Calculations on rhombohedral BaCaBiBr in R-3m, rhombohedral (on the lattice of BaCaSbBr) with GGA-PBEsol yield an elastic constant C13 of 24.44 GPa, an elastic constant C33 of 41.84 GPa, an elastic constant C44 of 19.38 GPa, a Poisson's ratio (Hill average) of 0.321, a longitudinal speed of sound in a polycrystal of 3.112 km/s and a transverse speed of sound in a polycrystal of 1.599 km/s.
With HSE, we obtain for Ir3GaGe2 in P6/mmm (remark: doubtful: it includes the strain energy of another functional's geometry) a formation energy of -0.3 eV per atom.
With r2SCAN-L, we obtain for tetragonal MgAu4P2 in P42/mnm, tetragonal (remark: doubtful: it includes the strain energy of another functional's geometry) a formation energy of 0.0 eV per atom.
Calculations on triclinic C12H8Br2AuN4 in P-1, triclinic (at 5 GPa) with rVV10 yield a theoretical band gap of 0.0 eV.
With r²SCAN, we obtain for La3YLu2O9 in P3m1 (-1% biaxial strain in the (10-10) plane) a lattice constant c of 17.64 Å, a density of 7.571 g/cm³, a mean distance to the nearest neighbour of 2.309 Å, a shortest distance from Lu to its first shell of neighbours of 2.162 Å, a longest distance from Lu to its first shell of neighbours of 2.239 Å and a strain normal to the (10-10) plane of 1.512 %.
Calculations on monoclinic Zr2W2N3 in C2/m, monoclinic (+0.8% uniaxial strain along [100]) with BLYP yield a density of states within about 0.2 eV of the Fermi level of 0.257 states/eV per atom.
With v2-sregTM, we obtain for orthorhombic Fe5RuPd4 in Cmmm, orthorhombic a density of states within about 0.2 eV of the Fermi level of 0.863 states/eV per atom, a spin polarisation near the Fermi level of -16.36 % and a largest spin moment on one atom of 2.951 μB.
Calculations on alpha-dibismuth triselenide (+1.5% uniaxial strain along [1-100]) with PET-OMat-S+D3(BJ) (machine-learned potential) yield an energy relative to the unstrained cell of 1.072 meV/atom and a uniaxial stress, positive in tension of 0.818 GPa.
With r2SCAN+D3(BJ), we obtain for rhombohedral Ba2AuN in R-3m, rhombohedral a theoretical band gap of 0.8 eV.
Calculations on TaTi3SiC2 in Cmcm with PET-MAD-S 1.6 (machine-learned potential) yield a volume of 13 Å³ per atom.
Calculations on Zr3Ti2VCu2 in C2 with GGA-PBEsol yield a volume of 17 Å³ per atom.
Calculations on tetragonal CdZn4S3Se2 in I-4m2, tetragonal with MGGAC yield a theoretical band gap of 2.6 eV.